DFT-r2SCAN predicts that Al on Si's site next to a vacancy of N in beta-Si3N4 (space group P63/m) (on the N site with 3 Si neighbours at a mean 1.73 Å, net spin 0 μB at charge 0 and 1 μB at charge -1) (remark: such values missed their lab check) has a PL band width W(0 K) for electron capture by the 0 state of 0.55 eV and a FWHM at 0 K of the luminescence from hole capture by a centre of charge -1 of 0.53 eV.